one Mg adatom on free-standing graphene with a V2(H)4 divacancy, i.e. one H bonded to each of the 4 rim atoms, activated state for permeation through the membrane
functional: r²SCAN+rVV10
atom–sheet distance, measured from the sheet's mid-plane: 1.06 Å
atoms-in-molecules (AIM) charge on Mg: 1.50 e
Hirshfeld atomic spin moment, Mg: 0.17 μB
total magnetic moment: 0 μB
minimum Mg–H distance: 1.83 Å
minimum Mg–C distance: 2.11 Å

individual Rh atom on a free-standing 1H-MoSe2 membrane with a hole of one Mo atom and the six Se atoms bonded to it, relaxed adsorption geometry
functional: r²SCAN+rVV10
remark: this method missed its lab check
atom–sheet distance, measured from the sheet's mid-plane: 0.20 Å

one Ru atom on free-standing monolayer 1H-MoS2 with Re in place of one Mo, at the transition state for passing through
functional: r²SCAN+rVV10
atom–sheet distance, measured from the sheet's mid-plane: 0.18 Å
atoms-in-molecules (AIM) charge on Ru: 0.31 e
Hirshfeld atomic spin moment, Ru: 0.10 μB
total magnetic moment: 1 μB
minimum Ru–S distance: 2.24 Å
minimum Ru–Re distance: 2.29 Å

one Ru atom on free-standing pristine monolayer 1T-TiS2, where it lands
functional: r²SCAN+rVV10
remark: this method missed its lab check
atom–sheet distance, measured from the sheet's mid-plane: 2.04 Å

one Re atom on free-standing monolayer h-BN with a four-atom hole (one N and its three neighbours) whose 6 rim atoms are replaced by O, where it lands
functional: r²SCAN+rVV10
remark: this method missed its lab check
atom–sheet distance, measured from the sheet's mid-plane: 2.33 Å

lone gallium adatom on suspended monolayer graphene with a subnanometre one-ring pore (six C atoms removed) whose 6 edge atoms are each capped by one hydrogen atom, activated state for permeation through the membrane
functional: r²SCAN+rVV10
atom–sheet distance, measured from the sheet's mid-plane: 0.26 Å
atoms-in-molecules (AIM) charge on Ga: 0.53 e
Hirshfeld atomic spin moment, Ga: 0.18 μB
total magnetic moment: 1 μB
minimum Ga–C distance: 2.11 Å
ΔE_def(sheet): 2.01 eV

one Hf atom on free-standing monolayer 1H-WS2 with two S vacancies, one in each face and as close as they can be, at the transition state for passing through
functional: r²SCAN+rVV10
atom–sheet distance, measured from the sheet's mid-plane: 0.39 Å
atoms-in-molecules (AIM) charge on Hf: 1.64 e
Hirshfeld atomic spin moment, Hf: 0.00 μB
total magnetic moment: 0 μB
minimum Hf–S distance: 2.33 Å
minimum Hf–W distance: 2.45 Å

one Fe atom on free-standing graphene with a divacancy rebuilt as three pentagons and three heptagons, where it lands
functional: r²SCAN+rVV10
remark: this method missed its lab check
atom–sheet distance, measured from the sheet's mid-plane: 1.43 Å